First-principles data

Compound; Case; Method; Remark; Quadrupole coupling C_Q of ¹¹⁵In [MHz]; Field-gradient asymmetry η
amorphous InGaZnO4 (cooled at 270 K/ps); "In atom (bonded to 6 O; 2.88 Å from the defect) at interstitial H (charge -1; as a hydroxyl; nearest metals Zn at 2.6 Å, Zn at 2.7 Å, Zn at 2.8 Å, In at 2.9 Å and In at 3.3 Å)"; r2SCAN meta-GGA; "such values missed their lab check, which had only other elements; a learned potential made the glass; metals trap two of the electrons, and in HSE06 such forms are almost never as stable as charge +1; includes a lasting rearrangement of the glass"; 316; 0.55